DFT results

We ran r²SCAN on Y3MgRu2 [P4/mmm] and found that its elastic shear modulus is 34 GPa and its E-modulus is 88 GPa.

We ran r2SCAN+rVV10 on In2HfS3 [P21/m] and found that its formation energy is -1.11 eV per atom.

When La2CuO4 (lanthanum copper oxide) [Cmce] is calculated with r2SCANh, the r2SCANh band gap is 2.43 eV.

When Mn2Sn3O8 [P63mc] is calculated with r2SCAN+U, the volume per atom is 12.8 A^3/atom.